Computed values

Task: estimate the HSE06 on r2SCAN+rVV10 geometries result for monoclinic (P21/c) ZrO2 with Al on 6.25% of cation sites and H on 3.12% of anion sites (stress-free, one quasi-random Zr30Al2O62H2 cell) (remark: not checked against measurements).
Answer: energy relative to the polar orthorhombic Pca2_1 phase -52.8 meV per formula unit

Q: What does HSE06 on r2SCAN+rVV10 geometries give for Sc-doped monoclinic ZrO2 (P21/c) with 6.25% of cation sites doped, charge-compensating O vacancies on 1.56% of O sites and uncompensated O vacancies on a further 3.12% (stress-free, one quasi-random Zr30Sc2O61 cell) (remark: not checked against measurements)?
A: The energy relative to the polar orthorhombic Pca2_1 phase is -54.0 meV per formula unit.

Task: estimate the r2SCAN+rVV10 result for monoclinic (P21/c) Hf0.5Zr0.5O2 with Tm on 18.8% of the cation sites and compensating vacancies on 4.69% of the O sites (stress-free, one quasi-random Hf13Zr13Tm6O61 cell) (remark: not checked against measurements; the polar phase is strongly distorted).
Answer: energy relative to the polar orthorhombic Pca2_1 phase -10.3 meV per formula unit

Q: What does r2SCAN meta-GGA give for Hf0.5Zr0.5O2 + 3.12 at.% Sc + 3.12 at.% P (cation basis), orthorhombic Pbca, antipolar (stress-free, one quasi-random Hf15Zr15ScPO64 cell) (remark: not checked against measurements)?
A: The energy relative to the polar orthorhombic Pca2_1 phase is 0.2 meV per formula unit.

Q: What does r2SCAN meta-GGA give for monoclinic (P21/c) HfO2 with Tb on 6.25% of the cation sites and compensating vacancies on 1.56% of the O sites (stress-free, one quasi-random Hf30Tb2O63 cell) (remark: not checked against measurements)?
A: The energy relative to the polar orthorhombic Pca2_1 phase is -50.1 meV per formula unit.

Task: estimate the r2SCAN meta-GGA result for (Sr, Mo) co-doped monoclinic HfO2 (P21/c) with 6.25% Sr and 6.25% Mo on the cation sites (stress-free, one quasi-random Hf28Sr2Mo2O64 cell) (remark: not checked against measurements).
Answer: energy relative to the polar orthorhombic Pca2_1 phase -37.0 meV per formula unit

Q: What does r2SCAN+rVV10 give for ZrO2 + 3.12 at.% Mg + 3.12 at.% W (cation basis), orthorhombic Pbca, antipolar (stress-free, one quasi-random Zr30MgWO64 cell) (remark: not checked against measurements)?
A: The energy relative to the polar orthorhombic Pca2_1 phase is -13.5 meV per formula unit.

Task: estimate the DFT-LDA result for monoclinic (P21/c) Hf0.5Zr0.5O2 with Y on 12.5% of cation sites and F on 6.25% of anion sites (stress-free, one quasi-random Hf14Zr14Y4O60F4 cell) (remark: not checked against measurements).
Answer: energy relative to the polar orthorhombic Pca2_1 phase -35.0 meV per formula unit

Task: estimate the r2SCAN+rVV10 result for Ga-doped antipolar orthorhombic Pbca Hf0.75Zr0.25O2 with 6.25% Ga on the cation sites and 1.56% charge-compensating O vacancies on the O sites (stress-free, one quasi-random Hf23Zr7Ga2O63 cell) (remark: not checked against measurements).
Answer: energy relative to the polar orthorhombic Pca2_1 phase -6.7 meV per formula unit

Q: What does HSE06 on r2SCAN+rVV10 geometries give for La-doped monoclinic ZrO2 (P21/c) with 6.25% of cation sites doped, charge-compensating O vacancies on 1.56% of O sites and uncompensated O vacancies on a further 3.12% (stress-free, one quasi-random Zr30La2O61 cell) (remark: not checked against measurements)?
A: The energy relative to the polar orthorhombic Pca2_1 phase is -30.9 meV per formula unit.

Task: estimate the r2SCAN+rVV10 result for monoclinic (P21/c) Hf0.5Zr0.5O2 with Al on 3.12% of the cation sites, Sc on 3.12% of the cation sites and compensating vacancies on 1.56% of the O sites (stress-free, one quasi-random Hf15Zr15AlScO63 cell) (remark: not checked against measurements).
Answer: energy relative to the polar orthorhombic Pca2_1 phase -38.7 meV per formula unit

Q: What does HSE06 on r2SCAN+rVV10 geometries give for monoclinic (P21/c) HfO2 with Gd on 6.25% of cation sites and F on 3.12% of anion sites (stress-free, one quasi-random Hf30Gd2O62F2 cell) (remark: not checked against measurements)?
A: The energy relative to the polar orthorhombic Pca2_1 phase is -59.2 meV per formula unit.

Task: estimate the r2SCAN+rVV10 result for ZrO2 in the tetragonal P42/nmc structure with Pr replacing 12.5% of the cations, charge-balanced by vacancies on 3.12% of the O sites (stress-free, one quasi-random Zr28Pr4O62 cell) (remark: this method missed its lab check; the polar phase is strongly distorted).
Answer: energy relative to the polar orthorhombic Pca2_1 phase -29.3 meV per formula unit

Task: estimate the DFT-LDA result for (Y, V)-codoped t-HfO2 (P42/nmc) with dopants on 3.12% and 3.12% of cation sites, respectively (stress-free, one quasi-random Hf30YVO64 cell) (remark: the same calculation in r2SCAN+rVV10 missed its lab check; the tetragonal cell is distorted, and is tetragonal only on average).
Answer: energy relative to the polar orthorhombic Pca2_1 phase 30.7 meV per formula unit

Task: estimate the DFT-LDA result for (Y, W) co-doped monoclinic Hf0.5Zr0.5O2 (P21/c) with 12.5% Y and 6.25% W on the cation sites (stress-free, one quasi-random Hf13Zr13Y4W2O64 cell) (remark: not checked against measurements).
Answer: energy relative to the polar orthorhombic Pca2_1 phase -38.3 meV per formula unit

Task: estimate the DFT (PBEsol) result for (Y, Mo)-codoped t-HfO2 (P42/nmc) with dopants on 6.25% and 3.12% of cation sites, respectively (stress-free, one quasi-random Hf29Y2MoO64 cell) (remark: the same calculation in r2SCAN+rVV10 missed its lab check; the tetragonal cell has distorted in this method).
Answer: energy relative to the polar orthorhombic Pca2_1 phase 33.3 meV per formula unit

Task: estimate the HSE06 on r2SCAN+rVV10 geometries result for antipolar orthorhombic (Pbca) HfO2 with La on 12.5% of the cation sites and compensating vacancies on 3.12% of the O sites, with the dopants filling adjacent cation planes in turn, normal to the polar phase's b axis (stress-free, Hf28La4O62 cell) (remark: not checked against measurements).
Answer: energy relative to the polar orthorhombic Pca2_1 phase -7.3 meV per formula unit

Task: estimate the DFT (PBEsol) result for cation-anion co-doped Hf0.5Zr0.5O2 (Al on 6.25% of metal sites, Cl on 3.12% of anion sites) in the antipolar orthorhombic Pbca phase (stress-free, one quasi-random Hf15Zr15Al2O62Cl2 cell) (remark: not checked against measurements).
Answer: energy relative to the polar orthorhombic Pca2_1 phase 7.6 meV per formula unit

Q: What does HSE06 on r2SCAN+rVV10 geometries give for Gd/Si co-doped HfO2 (12.5/6.25 cat.%, antipolar o-phase, Pbca) with 3.12% of its O sites vacant for charge balance (stress-free, one quasi-random Hf26Gd4Si2O62 cell) (remark: not checked against measurements; the polar phase is strongly distorted)?
A: The energy relative to the polar orthorhombic Pca2_1 phase is 14.0 meV per formula unit.

Task: estimate the r2SCAN+rVV10 result for (La, W)-codoped t-ZrO2 (P42/nmc) with dopants on 6.25% and 3.12% of cation sites, respectively (stress-free, one quasi-random Zr29La2WO64 cell) (remark: this method missed its lab check).
Answer: energy relative to the polar orthorhombic Pca2_1 phase -9.3 meV per formula unit

Q: What does DFT (PBEsol) give for antipolar orthorhombic (Pbca) HfO2 with Ba on 6.25% of the cation sites and Ta on 12.5% of the cation sites (stress-free, one quasi-random Hf26Ta4Ba2O64 cell) (remark: not checked against measurements)?
A: The energy relative to the polar orthorhombic Pca2_1 phase is -17.0 meV per formula unit.

Task: estimate the DFT-LDA result for tetragonal (P42/nmc) ZrO2 with Sc on 6.25% of the cation sites and V on 6.25% of the cation sites (stress-free, one quasi-random Zr28Sc2V2O64 cell) (remark: the same calculation in r2SCAN+rVV10 missed its lab check).
Answer: energy relative to the polar orthorhombic Pca2_1 phase -26.2 meV per formula unit

Q: What does DFT-LDA give for (Sc, V)-codoped t-ZrO2 (P42/nmc) with dopants on 3.12% and 3.12% of cation sites, respectively (stress-free, one quasi-random Zr30ScVO64 cell) (remark: the same calculation in r2SCAN+rVV10 missed its lab check)?
A: The energy relative to the polar orthorhombic Pca2_1 phase is -12.6 meV per formula unit.

Task: estimate the DFT-LDA result for tetragonal (P42/nmc) ZrO2 with Ba on 3.12% of the cation sites and Nb on 6.25% of the cation sites (stress-free, one quasi-random Zr29Nb2BaO64 cell) (remark: the same calculation in r2SCAN+rVV10 missed its lab check).
Answer: energy relative to the polar orthorhombic Pca2_1 phase -4.6 meV per formula unit

Q: What does HSE06 on r2SCAN+rVV10 geometries give for antipolar orthorhombic (Pbca) ZrO2 with Ba on 3.12% of the cation sites and Mo on 3.12% of the cation sites (stress-free, one quasi-random Zr30BaMoO64 cell) (remark: not checked against measurements)?
A: The energy relative to the polar orthorhombic Pca2_1 phase is -6.7 meV per formula unit.

Q: What does DFT-LDA give for (Ge, Ce) co-doped monoclinic ZrO2 (P21/c) with 3.12% Ge and 3.12% Ce on the cation sites (stress-free, one quasi-random Zr30GeCeO64 cell) (remark: not checked against measurements)?
A: The energy relative to the polar orthorhombic Pca2_1 phase is -29.3 meV per formula unit.

Task: estimate the r2SCAN+rVV10 result for La-doped monoclinic Hf0.25Zr0.75O2 (P21/c) with La on 6.25% of cation sites and charge-compensating vacancies on 1.56% of O sites (stress-free, one quasi-random Zr23Hf7La2O63 cell) (remark: not checked against measurements).
Answer: energy relative to the polar orthorhombic Pca2_1 phase -12.3 meV per formula unit

Q: What does DFT-LDA give for tetragonal (P42/nmc) Hf0.5Zr0.5O2 with C on 3.12% of the anion sites and compensating vacancies on 3.12% of the O sites (stress-free, one quasi-random Hf16Zr16C2O60 cell) (remark: the same calculation in r2SCAN+rVV10 missed its lab check)?
A: The energy relative to the polar orthorhombic Pca2_1 phase is -10.0 meV per formula unit.

Task: estimate the DFT (PBEsol) result for (Y, P) co-doped monoclinic Hf0.5Zr0.5O2 (P21/c) with 3.12% Y and 3.12% P on the cation sites (stress-free, one quasi-random Hf15Zr15YPO64 cell) (remark: not checked against measurements).
Answer: energy relative to the polar orthorhombic Pca2_1 phase -41.3 meV per formula unit

Q: What does DFT (PBEsol) give for monoclinic (P21/c) HfO2 with N on 3.12% of the anion sites and H on 3.12% of the anion sites (stress-free, Hf32O60N2H2 cell) (remark: not checked against measurements)?
A: The energy relative to the polar orthorhombic Pca2_1 phase is -75.7 meV per formula unit.

Task: estimate the r2SCAN+rVV10 result for t-phase (P42/nmc) Hf0.5Zr0.5O2 with Mg dopants on 3.12% of cation sites and both compensating (1.56%) and uncompensated (1.56%) vacancies on the O sublattice (stress-free, one quasi-random Zr16Hf15MgO62 cell) (remark: this method missed its lab check).
Answer: energy relative to the polar orthorhombic Pca2_1 phase 33.1 meV per formula unit

Task: estimate the DFT-LDA result for Hf0.5Zr0.5O2 in the tetragonal P42/nmc structure with Eu replacing 12.5% of the cations, charge-balanced by vacancies on 3.12% of the O sites (stress-free, one quasi-random Hf14Zr14Eu4O62 cell) (remark: the same calculation in r2SCAN+rVV10 missed its lab check; the tetragonal cell is distorted, and is tetragonal only on average; nearer to cubic than to tetragonal).
Answer: energy relative to the polar orthorhombic Pca2_1 phase -40.6 meV per formula unit